crystal & functional & remark & result \\
\hline
single F atom on free-standing 1H-MoS$_2$ (monolayer), O_S substitutional defect on the upper face & RPBE-D3(0) on r2SCAN+rVV10 geometries & barely checked against measurements & energy relative to an adatom on the pristine sheet (at its deepest site) 0.00 eV \\
Nb/1T-HfSe$_2$ monolayer with one upper-face Se monovacancy (one Nb atom, no substrate) & r2SCAN+rVV10 & this method missed its lab check & energy relative to an adatom on the pristine sheet (at its deepest site) -0.60 eV \\
single C atom on a freestanding h-BN monolayer with one B vacancy & RPBE-D3(0) on r2SCAN+rVV10 geometries & r2SCAN+rVV10 missed the one such barrier measured; partly strain, at r2SCAN+rVV10's lattice constant & energy relative to an adatom on the pristine sheet (at the transition state for passing through) -11.99 eV \\